{"formula": "wurtzite aluminium nitride", "case": "point defect Re_Al, spin magnetic moments of 1 and 0 μB in charge states -1 and -2, respectively, metastable in charge state -1", "xc": "HSE06", "(1-/2-) charge transition level above the VBM [eV]": 4.54, "(1-/2-) charge transition level below the CBM [eV]": 1.05}
{"formula": "Ge-for-S substitution in a freestanding 1T-phase HfS2 monolayer", "xc": "dielectric-dependent range-separated hybrid r²SCAN", "remark": "such values missed their lab check", "(2+/0) charge transition level above the VBM [eV]": 1.88, "(2+/0) charge transition level below the CBM [eV]": 1.18, "ε(+2/0) − E_vac [eV]": -5.62}
{"formula": "tetragonal strontium titanium oxide", "sg": "I4/mcm, tetragonal", "case": "point defect Zn_Ti, total magnetic moment 1 μB for q = -1 and 0 μB for q = -2", "xc": "DD-r²SCAN", "remark": "one charge is never the lowest (negative U); depends on the cell's size; the host itself traps this carrier about as well; may include a distortion of the host itself", "(1-/2-) charge transition level above the VBM [eV]": 0.52, "(1-/2-) charge transition level below the CBM [eV]": 3.23}
{"formula": "cadmoselite (cadmium(II) selenide)", "case": "point defect Nb_Cd", "xc": "r²SCAN+rVV10 with HSE06 band edges", "remark": "spin-orbit coupling matters here, and is left out; less sure for a partly filled d or f shell; a charge may not be stable; an unsure finite-size correction", "(3+/2+) charge transition level above the VBM [eV]": 0.29, "(3+/2+) charge transition level below the CBM [eV]": 1.29}
{"formula": "Al2SbAs", "sg": "P-4m2", "case": "H on As's site, an ordered alloy", "xc": "G0W0 from r²SCAN + r²SCAN+rVV10 relaxation energies", "remark": "spin-orbit coupling matters here, and is left out; a lower state may be missing; not converged with the cell's size; not checked against measurements", "(2+/0) charge transition level above the VBM [eV]": 0.44}
{"formula": "C-type dysprosium(III) oxide", "case": "point defect Re_Dy, at the 8a Wyckoff position with 6 O nearest neighbours, average distance 2.28 Å", "xc": "r²SCAN with HSE06 band edges", "remark": "spin-orbit coupling matters here, and is left out; less sure for a partly filled d or f shell; an unsure finite-size correction; the host's gap may be too narrow", "(4+/3+) charge transition level above the VBM [eV]": 1.20, "(4+/3+) charge transition level below the CBM [eV]": 4.25}
{"formula": "bixbyite In2O3", "sg": "Ia-3", "case": "Ga on In's site next to interstitial O, in its lowest form at each charge", "xc": "r2SCAN", "remark": "one charge would lose its carrier to a band; not checked against measurements", "(2+/1+) charge transition level above the VBM [eV]": -0.24, "pressure coefficient of ε(+2/+1) − EV [meV/GPa]": -34, "linear pressure coefficient of E_CBM − ε(+2/+1) [meV/GPa]": 68}
{"formula": "zinc-blende indium(III) antimonide", "sg": "F-43m, cubic", "case": "point defect Se_Sb", "xc": "r²SCAN+rVV10 with HSE06 band edges + a hydrogenic model with r²SCAN's band mass", "remark": "an unsure finite-size correction; spin-orbit coupling matters here, and is left out; this method missed its lab check", "(1+/0) charge transition level above the VBM [eV]": 0.36, "donor ionization energy (1+/0) [eV]": 0.00}
{"formula": "hexagonal lanthanum(III) oxide", "sg": "P-3m1, trigonal", "case": "point defect Ti_La, total magnetic moment 0 μB for q = -1 and 1 μB for q = -2", "xc": "HISS", "remark": "the spin is unsure; a lower electronic state was found; this method missed its lab check", "(1-/2-) charge transition level above the VBM [eV]": 5.38, "(1-/2-) charge transition level below the CBM [eV]": 0.51}
{"formula": "arsenic(III) selenide", "sg": "C2/m, monoclinic", "case": "point defect Ta_i", "xc": "G0W0 from r²SCAN + r²SCAN+rVV10 relaxation energies", "remark": "a lower state may be missing; the guest may have taken a host atom's site; spin-orbit coupling matters here, and is left out; less sure for a partly filled d or f shell; a charge may not be stable; not converged with the cell's size; not checked against measurements", "(4+/3+) charge transition level above the VBM [eV]": 0.01}
{"formula": "wurtzite gallium(III) nitride", "sg": "P63mc, hexagonal", "case": "nearest-neighbor F_N–Sc_Ga pair, minimum-energy configuration at every charge state", "xc": "DD-r²SCAN", "remark": "not checked against measurements", "(2+/0) charge transition level above the VBM [eV]": 2.81, "pressure coefficient of ε(+2/0) − EV [meV/GPa]": -4, "linear pressure coefficient of E_CBM − ε(+2/0) [meV/GPa]": 41}
{"formula": "α-aluminium oxide", "case": "nearest-neighbor Ca_Al–V_O pair, minimum-energy configuration at every charge state", "xc": "DD-r²SCAN", "remark": "not checked against measurements", "acceptor ionization energy (0/1-) [eV]": 6.21, "pressure coefficient of ε(0/-1) − EV [meV/GPa]": 5, "linear pressure coefficient of E_CBM − ε(0/-1) [meV/GPa]": 45}
{"formula": "beta-gallia", "case": "nearest-neighbor Zr_Ga–O_i pair, minimum-energy configuration at every charge state", "xc": "DD-r²SCAN", "remark": "not checked against measurements", "(1+/1-) charge transition level above the VBM [eV]": 3.11, "pressure coefficient of ε(+1/-1) − EV [meV/GPa]": 11, "linear pressure coefficient of E_CBM − ε(+1/-1) [meV/GPa]": 34}
{"formula": "adsorbed F adatom on a free-standing single puckered layer of SnSe", "xc": "r²SCAN+rVV10 with spin–orbit coupling", "remark": "one charge is never the lowest in HSE06 (negative U); such values missed their lab check", "(1+/0) charge transition level above the VBM [eV]": 0.32, "donor ionization energy (1+/0) [eV]": 0.98, "ε(+1/0) − E_vac [eV]": -4.33, "acceptor ionization energy (0/1-) [eV]": 0.31, "(0/1-) charge transition level below the CBM [eV]": 0.99, "ε(0/-1) − E_vac [eV]": -4.33}
{"formula": "C", "sg": "Fd-3m", "case": "Ir on C's site, net spin 0 μB at charge +1 and 1 μB at charge 0", "xc": "DD-r²SCAN", "(1+/0) charge transition level above the VBM [eV]": 3.27, "donor ionization energy (1+/0) [eV]": 2.31}
{"formula": "alpha-germanium monoselenide", "case": "point defect Cd_Ge", "xc": "HSE06", "remark": "a charge may not be stable", "acceptor ionization energy (0/1-) [eV]": 1.16, "(0/1-) charge transition level below the CBM [eV]": 0.21, "(1-/2-) charge transition level above the VBM [eV]": 1.23, "(1-/2-) charge transition level below the CBM [eV]": 0.14}
{"formula": "Aurivillius-phase SrBi2Ta2O9", "sg": "Cmc21", "case": "interstitial Au", "xc": "DD-RSH-CAM", "remark": "a lower state may be missing; spin-orbit coupling matters here, and is left out; less sure for a partly filled d or f shell; this method missed its lab check", "(3+/1+) charge transition level above the VBM [eV]": 1.96, "(3+/1+) charge transition level below the CBM [eV]": 2.47, "(1+/1-) charge transition level above the VBM [eV]": 3.82, "(1+/1-) charge transition level below the CBM [eV]": 0.61}
{"formula": "ScAl7N8", "sg": "Cm", "case": "interstitial Ag, an ordered alloy", "xc": "r²SCAN with HSE06 band edges", "remark": "a lower state may be missing; less sure for a partly filled d or f shell; the carriers may be the host's own; a charge may not be stable; the host's gap may be too narrow", "(2+/1+) charge transition level above the VBM [eV]": 0.33, "(2+/1+) charge transition level below the CBM [eV]": 5.02}
{"formula": "Al3GaP4", "sg": "P-43m, cubic", "case": "point defect K_Ga, ordered alloy", "xc": "r²SCAN with HSE06 band edges + a polaron self-interaction correction", "remark": "a charge may not be stable", "(1-/2-) charge transition level above the VBM [eV]": 1.47, "(1-/2-) charge transition level below the CBM [eV]": 0.84}
{"formula": "monoclinic HfO2", "sg": "P21/c", "case": "Ca on Hf's site next to a vacancy of O, on the O site with 3 Hf neighbours at a mean 2.08 Å, net spin 0 μB at charge +2 and 1 μB at charge +1, in a metastable form at charge +1", "xc": "r2SCAN", "remark": "one charge is never the lowest (negative U); this method missed its lab check", "(2+/1+) charge transition level above the VBM [eV]": 0.30, "(2+/1+) charge transition level below the CBM [eV]": 4.28}
{"formula": "Hf on Mo's site beside O on S's site in free-standing monolayer 2H-MoS2", "xc": "r²SCAN+rVV10 with spin–orbit coupling", "remark": "such values missed their lab check", "(1+/0) charge transition level above the VBM [eV]": -0.25, "donor ionization energy (1+/0) [eV]": 1.98, "ε(+1/0) − E_vac [eV]": -6.37, "acceptor ionization energy (0/1-) [eV]": 0.75, "(0/1-) charge transition level below the CBM [eV]": 0.98, "ε(0/-1) − E_vac [eV]": -5.38}
{"formula": "hexagonal germanium oxide", "case": "point defect Au_Ge", "xc": "DD-RSH-CAM", "remark": "spin-orbit coupling matters here, and is left out; less sure for a partly filled d or f shell; the host's gap may be too wide", "acceptor ionization energy (0/1-) [eV]": 3.88, "(0/1-) charge transition level below the CBM [eV]": 4.49, "(1-/2-) charge transition level above the VBM [eV]": 6.63, "(1-/2-) charge transition level below the CBM [eV]": 1.74, "(2-/3-) charge transition level above the VBM [eV]": 7.27, "(2-/3-) charge transition level below the CBM [eV]": 1.11}
{"formula": "magnesium aluminum oxide spinel", "sg": "Fd-3m, cubic", "case": "point defect W_Mg", "xc": "DD-RSH-CAM", "remark": "spin-orbit coupling matters here, and is left out; less sure for a partly filled d or f shell; the host's gap may be too wide", "(4+/3+) charge transition level above the VBM [eV]": 3.01, "(4+/3+) charge transition level below the CBM [eV]": 6.22, "(3+/2+) charge transition level above the VBM [eV]": 3.45, "(3+/2+) charge transition level below the CBM [eV]": 5.79, "(2+/1+) charge transition level above the VBM [eV]": 5.76, "(2+/1+) charge transition level below the CBM [eV]": 3.48}
{"formula": "amorphous SiOCN with 11% H and one added Ni atom", "case": "cell average, taking the minimum-energy configuration from each cell", "xc": "HSE06 on r²SCAN geometries", "remark": "not checked against measurements; the glass is a bond-switching model; this method may prefer other sites", "acceptor ionization energy (0/1-) [eV]": 4.16}